Task: estimate the hybrid DFT (HSE06) result for a neutral Zn vacancy (next to 3 S and 1 Se) in Mg2Zn3S4Se [Cm] (30-atom cell, from the pure elements) (remark: doubtful: it includes the strain energy of another functional's geometry).
Answer: formation enthalpy 5.03 eV

Q: What does hybrid DFT (HSE06) give for the (110) surface of Ga$_3$Co$_2$Mn [P4/mmm] (3.9 Å slab) (remark: doubtful: it includes the strain energy of another functional's geometry)?
A: The γ$_{surf}$ is 0.67 J/m2.

Q: What does DFT (r2SCAN) give for the (11-20) surface of HfZrCSb [P-3m1] (5.1 Å film)?
A: The γ$_{surf}$ is 1.78 J/m2.

Task: estimate the r2SCAN+rVV10 result for neutral interstitial S (S$_{\mathrm{i}}$) in Pt$_2$SnHfS$_8$ [P1] (supercell of 24 atoms).
Answer: computed widest gap in the density of states around E$_F$ 1.000 eV and computed electronic gap between occupied and empty levels 1.000 eV